Calculated properties

amorphous Si3N4 film surface with NH2 and NH site densities of 4.3 and 4.3 nm⁻², respectively, reaction Mo(CO)6 → MoC6O6(NH2)* (in which the surface's Si-N bond parts, with what it took from the surface in brackets) at a full inhibitor layer of 1,2,4-triazole (bound by triazole + NH2* → C2H2N3* + NH3; 3.4 per nm²), less one molecule per cell,, 1.16 nm² cell by r2SCAN+rVV10 (remark: one patch of a glass that a learned potential made; the slab has a lower form) -> reacting O–Si bond distance at the saddle point 2.19 Å, reacting C–N bond distance at the saddle point 1.49 Å, reacting Si–N bond distance at the saddle point 1.95 Å
dried amorphous SiO2, with strained, exposed Si and 1.4 free OH per nm², reaction MoO2Cl2 → MoO2Cl2* (in which the surface's O-Si bond parts) at a full inhibitor layer of aniline (bound by aniline → C6H6N* + H*; 1.4 per nm²), less one molecule per cell,, 1.45 nm² cell by r2SCAN+rVV10 (remark: an unconfirmed saddle; one patch of a glass that a learned potential made; the slab has a lower form) -> shorter forming-or-breaking O-Si distance at the TS 1.67 Å, longer reacting O–Si bond distance at the saddle point 2.59 Å, reacting Mo–O bond distance at the saddle point 3.63 Å